Simulation summary

Q: What does transition-state theory on r2SCAN+rVV10 give for the reaction O-H* + Mo(NtBu)2(NMe2)2 → O-Mo(NtBu)2(NMe2)* + HNMe2 (Mo(NtBu)2(NMe2)2 = bis(tert-butylimido)bis(dimethylamido)molybdenum) at a full inhibitor layer of acetic acid (bound by AcOH + OH* → C2H3O2* + H2O; 3.4 per nm²) on non-crystalline SiO2 with 4.1 surface OH groups per square nanometer (at a gas pressure of 10 Pa, in a 1.45 nm² simulation cell) (remark: not checked against measurements; an unconfirmed saddle; one patch of a glass that a learned potential made; the slab has a lower form; with estimated vibrations)?
A: The Arrhenius activation energy Ea with the adsorbed state as initial state, T = 250 °C is 0.54 eV, the log10(ν / s⁻¹) of the reaction out of the adsorbed state at 250 °C is 11.4, the log10 k_fwd (k_fwd in s⁻¹, adsorbed reactant) at 250 °C is 6.3 and the log10 of the reaction probability at 250 °C is -7.7.

Task: estimate the transition-state theory on optB88-vdW//r2SCAN+rVV10 result for the reaction N-H* + Si3H8 → N-SiH2(SiH3)* + SiH4 on a-Si3N4 with 4.3 NH2/nm² and 4.3 NH/nm² (at a gas pressure of 10 Pa, in a 1.16 nm² simulation cell) (remark: r2SCAN+rVV10 missed its lab check on sticking probabilities; its edge-sharing tetrahedra may be unusually reactive; one patch of a glass that a learned potential made; other bonds change too; the saddle may be that of another motion; the slab has a lower form).
Answer: Arrhenius activation energy Ea with the adsorbed state as initial state, T = 250 °C 1.13 eV, log10 k_fwd (k_fwd in s⁻¹, adsorbed reactant) at 250 °C 1.7, log10 of the backward rate constant (s⁻¹) at 250 °C -4.8 and log10 of the reaction probability at 250 °C -9.7